Calculated properties

CdO6Pa2 in Immm; HSE; computed E_gap 4.25 eV
AgClFK in P63mc; r²SCAN+rVV10 shifted to the HSE06 gap; RI (long-wavelength limit) 1.67; optical permittivity ε_opt 2.80; n(589 nm) 1.70; long-wavelength birefringence 0.090; birefringence value (Δn) at λ = 589 nm 0.102; Abbe number 30
K2MgGeTe4 in I-42m; r²SCAN+rVV10 shifted to the HSE06 gap; RI (long-wavelength limit) 2.55; optical permittivity ε_opt 6.52; n(589 nm) 2.94; long-wavelength birefringence 0.222; birefringence value (Δn) at λ = 589 nm 0.316; photon energy hν at the 1 per micron onset of direct absorption 2.18 eV
Ca2PtGe3 in Cm; r²SCAN; Pt–Ge nearest-neighbor distance 2.49 Å; Ca–Pt nearest-neighbor distance 3.02 Å; Ca–Ge nearest-neighbor distance 3.03 Å
InRu2O6 in P-3m1; HSE; computed smallest direct gap 1.04 eV
cobaltomenite (CoSeO3·2H2O); r²SCAN+U shifted to the HSE06 gap; photon energy hν at the 1 per micron onset of direct absorption 4.87 eV; computed absorption onset energy minus bandgap 0.05 eV; photon energy hν at the 10 per micron onset of direct absorption 5.96 eV; α_dir(589 nm) 0.00 per μm; ideal solar cell efficiency η (thickness L = 0.5 μm, direct absorption) 0.0 %
Mg2Au3Zn in P4/mmm; r²SCAN; absorptive part of the interband relative permittivity at 0.5 eV 64; absorptive part of the interband relative permittivity at 0.75 eV 43; absorptive part of the interband relative permittivity at 1 eV 25; absorptive part of the interband relative permittivity at 1.25 eV 24; absorptive part of the interband relative permittivity at 1.5 eV 26; absorptive part of the interband relative permittivity at 2 eV 19
SrCa7Co6Fe2O24 in Amm2; r²SCAN+U; average Bader charge of Sr 1.62 e; average Bader charge of Ca 1.62 e; average Bader charge of Co 1.76 e; average Bader charge of Fe 1.97 e; average Bader charge of O -1.14 e